We ran r²SCAN+rVV10 on BiIn₂GaS₆ (space group P2₁/m, #11) and found that its 44 component of the elastic stiffness tensor in Voigt notation is 28.6 GPa, its 55 component of the elastic stiffness tensor in Voigt notation is 18.0 GPa, its 66 component of the elastic stiffness tensor in Voigt notation is 19.6 GPa, its 15 component of the elastic stiffness tensor in Voigt notation is 3.7 GPa, its 25 component of the elastic stiffness tensor in Voigt notation is -0.6 GPa and its 35 component of the elastic stiffness tensor in Voigt notation is -6.1 GPa.